1. NiCoSeTe, 2D form: revPBE (remark: doubtful: it includes the strain energy of another functional's geometry) ΔE_f -0.16 eV atom⁻¹
2. Mo2Se3Te (space group P3m1), -1% biaxial strain in the (0001) plane: PBE+D3(BJ) hole effective mass (harmonic mean over directions) 1.352 mₑ, energy relative to the unstrained structure 2.821 meV atom⁻¹, mean in-plane stress (negative in compression) -2.107 GPa
3. SnZnTe2 (space group R-3m), at 2 GPa: GGA-PBEsol cell volume per atom 25.4 Å^3/atom
4. LiInO2 (space group I41/amd), +2% uniaxial strain along [001]: GGA-PBEsol lattice constant a 4.316 Å, unit-cell parameter c 9.470 Å, density ρ 5.790 g/cm^3, average nearest-neighbor distance 2.165 Å, minimum distance from O to its nearest neighbors 2.165 Å, largest O–ligand distance in the first coordination shell 2.189 Å [measured: unstrained LiInO2 (tetragonal α-LiFeO2 structure, I41/amd): a = 4.3, c = 9.32 Å]
5. HfTa2W4N7 (space group C2/m): r²SCAN calculated band-gap energy 0.00 eV
6. RuCuAl2 (space group Cmme), +2.4% uniaxial strain along [100]: GGA-PBEsol near-Fermi-level density of states (DOS, window half-width ≈ 0.2 eV) 0.515 states/eV per atom, energy relative to the unstrained structure 7.031 meV atom⁻¹, σ_uniaxial (tensile > 0) 6.790 GPa
7. LaYCu2Sb4 (space group P4mm), -2.4% biaxial strain in the (110) plane: GGA-PBEsol (remark: doubtful) energy relative to the unstrained structure 13.52 meV atom⁻¹
8. In2PBr (space group P-6m2): HSE06@PBE calculated band-gap energy 1.05 eV
9. tetragonal CsO2, at 1.5 GPa: GGA-PBE volume change -6.797 %
10. Mo4S5Se3 (space group Pm): GW (G0W0 from PBE) calculated direct band gap 1.541 eV
11. Hf3Nb5N8 (space group Pmm2): WC (remark: doubtful: it includes the strain energy of another functional's geometry) ΔE_f -1.76 eV atom⁻¹
12. In2ScBN4 (space group Cm): GGA-PBEsol electron effective mass 0.16 mₑ
13. La3Pt2 (space group R-3): BLYP near-Fermi-level density of states (DOS, window half-width ≈ 0.4 eV) 1.050 states/eV per atom
14. Ni2PI (space group Cm), +1.2% biaxial strain in the (001) plane: PBE+SOC near-Fermi-level density of states (DOS, window half-width ≈ 0.2 eV) 0.688 states/eV per atom
15. SnSi9 (space group I-4m2): GGA-PBEsol ΔE_f 0.06 eV atom⁻¹
16. GeSi3 (space group R3m), +2.4% biaxial strain in the (0001) plane: MACE-MPA-0 (machine-learned potential) frequency of the lowest Γ-point optical mode (negative values denote imaginary frequencies) 107.8 cm^-1
17. SnGeF8 (space group C2/m), +2% uniaxial strain along [010], other dimensions held: PBE0@PBE calculated band-gap energy 6.45 eV
18. Ti5SnN6 (space group C2/m), +4.5% biaxial strain in the (001) plane: GGA-PBE near-Fermi-level density of states (DOS, window half-width ≈ 0.4 eV) 0.553 states/eV per atom, energy relative to the unstrained structure 54.89 meV atom⁻¹, mean in-plane stress (negative in compression) 17.42 GPa
19. Hf3ZrO8 (space group Amm2), -0.8% biaxial strain in the (001) plane: GGA-PBE lattice constant a 3.569 Å, lattice parameter b 7.135 Å, unit-cell parameter c 10.52 Å, density ρ 9.356 g/cm^3, average nearest-neighbor distance 2.058 Å, minimum distance from O to its nearest neighbors 2.054 Å
20. CuAu-ordered Ga2PAs: GW (G0W0 from PBE) calculated direct band gap 1.667 eV [measured: GaP0.5As0.5 (alloy, F-43m): smallest direct gap = 2.04 eV (polycrystal, 1e+17 carriers per cm³, 300 K, electroreflectance)]
21. Ga3Al3As5Sb (space group Cm): MACE-MPA-0+D3(BJ) (machine-learned potential) (remark: without LO-TO splitting) highest-frequency Γ mode without LO–TO splitting 364 cm^-1
22. Cu3AsS4 (space group Pmn21), -0.75% biaxial strain in the (001) plane: GGA-PBEsol energy relative to the unstrained structure 1.189 meV atom⁻¹, mean in-plane stress (negative in compression) -1.289 GPa
23. Al2AsP (space group P-4m2), -3% uniaxial strain along [001]: GLLB-SC calculated band-gap energy 2.14 eV
24. tetragonal SrRuO3 (space group I4/mcm), -1.2% uniaxial strain along [100]: r²SCAN unit-cell parameter c 8.016 Å, density ρ 6.480 g/cm^3, average nearest-neighbor distance 2.098 Å, minimum distance from Ru to its nearest neighbors 1.977 Å, largest Ru–ligand distance in the first coordination shell 2.004 Å, average transverse strain 0.365 % [measured: unstrained SrRuO3 (orthorhombic, Pnma): density = 6.484 g/cm³]
25. ReNiP (space group Pnma): PET-OMat-S (machine-learned potential) bulk elastic modulus 253 GPa
26. Ge4SSe3 (space group Pm): rev-vdW-DF2 lattice constant a 4.369 Å, lattice parameter b 3.843 Å, unit-cell parameter c 10.93 Å, density ρ 5.063 g/cm^3, average nearest-neighbor distance 2.541 Å, ∠(a, c) of the conventional cell 90.33 degrees
27. YAg2B2C (space group I4/mmm): GGA-PBEsol calculated band-gap energy 0.00 eV
28. ScNbO4 (space group Cmmm), on the lattice of YNbO4: GGA-PBE average nearest-neighbor distance 2.066 Å, ⟨d⟩ from the Sc site to its 6 NNs 2.215 Å
29. Ni3Sn (space group Fm-3m): GGA-PBEsol ΔE_f -0.17 eV atom⁻¹ [measured: Ni3Sn (LT, P63/mmc): formation enthalpy = -99.6 kJ/mol (298 K, nominal composition Ni0.74Sn0.26, tin solution calorimetry)]
30. InGaS3 (space group R-3): GGA-PBE lattice constant a 6.423 Å, unit-cell parameter c 17.44 Å, density ρ 4.489 g/cm^3, average nearest-neighbor distance 2.472 Å, minimum distance from S to its nearest neighbors 2.447 Å, largest S–ligand distance in the first coordination shell 2.760 Å
31. AgCuO (space group Cmme): GGA-PBE frequency of the lowest Γ-point optical mode (negative values denote imaginary frequencies) 28.53 cm^-1
32. ZnGeN2 (space group R3m): SevenNet-0+D3(BJ) (machine-learned potential) single-crystal elastic constant C44 57.73 GPa